Crystal  Symmetry  Case  Theory  Result  experiment
Ti8Si2C3N  No. 8  -  vdW-DF3-opt2  DOS within ~0.4 eV of EF 0.490 states/eV per atom  -
Pd2In3  No. 164  Hf_Pd, 1 out of 12  r2SCAN+rVV10  DOS within ~0.4 eV of EF 0.318 states/eV per atom  -
Ba3LaAu4  No. 123  Ga_Au (8-fold site), 1 out of 16  r²SCAN  DOS within ~0.4 eV of EF 0.717 states/eV per atom  -
MgRh2In  No. 123  neutral V_Mg, cell size N_atoms = 32  optB88-vdW  DOS within ~0.4 eV of EF 0.489 states/eV per atom  -
ZrNi4In  No. 216  Pd_Ni, 1 out of 16  SOGGA  DOS within ~0.4 eV of EF 0.821 states/eV per atom  -
Ag4CuIn  No. 8  -  OFR2  DOS within ~0.4 eV of EF 0.290 states/eV per atom  -
BaSr2Ca3  P4/mmm  neutral N interstitial, 24-atom cell  r2SCAN-L  DOS within ~0.4 eV of EF 1.378 states/eV per atom  -
perovskite SrIrO3  Pnma  -  HSE  DOS within ~0.4 eV of EF 0.370 states/eV per atom  -
Sr3CaAl8  No. 156  Pb_Al (site 1 of 4), 1 out of 24  r²SCAN  DOS within ~0.4 eV of EF 0.458 states/eV per atom  -
La2RuIrP2O2  No. 115  -  HSE  DOS within ~0.4 eV of EF 0.132 states/eV per atom  -
TiMo6Co  No. 12  neutral Ti_Mo (next to 2 Co, 10 Mo and 2 Ti), cell size N_atoms = 24  GGA-PBEsol  DOS within ~0.4 eV of EF 0.913 states/eV per atom; spin polarisation near the Fermi level 0.13 %; total spin moment ms of the cell 4.895 μ_B; highest spin moment of any atom 1.330 μ_B  -
L21 Co2MnGa  -  -  HSE  DOS within ~0.4 eV of EF 0.314 states/eV per atom; spin polarisation near the Fermi level -20.64 %; highest spin moment of any atom 4.015 μ_B  ordered moment 3 μB (L21, for Mn)
1T-TiSe2  No. 164  C_Se, 1 out of 18  vdW-DF3-opt1  DOS within ~0.4 eV of EF 0.280 states/eV per atom  -
MgAgSn  No. 139  Au_Ag, 1 out of 10  HSE  DOS within ~0.4 eV of EF 0.310 states/eV per atom  -
Mo3VSe4Te4  P1  -  r2SCAN+rVV10  DOS within ~0.4 eV of EF 0.377 states/eV per atom; spin polarisation near the Fermi level -10.27 %; highest spin moment of any atom 0.912 μ_B  -
Ni7Cu5  No. 25  -  r2SCAN+rVV10  DOS within ~0.4 eV of EF 0.882 states/eV per atom; spin polarisation near the Fermi level -62.25 %; highest spin moment of any atom 0.691 μ_B  -